Simulation summary

Q: What does r2SCAN give for Rb₄WRe₂O₁₂ (#5)?
A: The high-frequency dielectric constant ε_∞ is 2.43, the lowest optical phonon frequency ω_opt(Γ) is 12 cm-1 and the maximum zone-center phonon frequency with LO-TO splitting is 1004 cm-1.